First-principles data

crystal	theory	remark	adsorbate net charge from Bader charge analysis [e]	ΔΦ upon adsorption (1 adsorbate per 1.12 nm²) [eV]	ω_max of the adsorbate (harmonic) [cm-1]
SiBr(CH3)2 adsorbed on Mo(110)	rev-vdW-DF2	some starts fell apart, so it may be short-lived	-0.53	-0.18	3013